Simulation summary

r2SCAN+rVV10 run on LiGdBr4 (lithium gadolinium bromide) [#88] finished: mh* (ab plane) = 4.5 m₀, m*h,∥c = 1.1 m₀